In3GaSbAs3 [Pmm2], -1% biaxial strain in the (001) plane by LDA -> energy difference ΔE with respect to the unstrained lattice 1.413 meV atom⁻¹, mean in-plane normal stress in the tension-positive convention -0.827 GPa
S5 Se1 Ti6 [P-6m2, #187], -0.75% biaxial strain in the (0001) plane by PET-OMat-S (machine-learned potential) -> energy difference ΔE with respect to the unstrained lattice 1.078 meV atom⁻¹, mean in-plane normal stress in the tension-positive convention -1.588 GPa
alpha-HFeO₂, +1% uniaxial strain along [100] by MACE-MPA-0 (machine-learned potential) -> energy difference ΔE with respect to the unstrained lattice 0.502 meV atom⁻¹, tension-positive uniaxial stress 1.761 GPa
Nb1 O4 Y1 [P2₁/c, #14], +2.4% biaxial strain in the (001) plane by r2SCAN (remark: doubtful) -> energy difference ΔE with respect to the unstrained lattice 12.57 meV atom⁻¹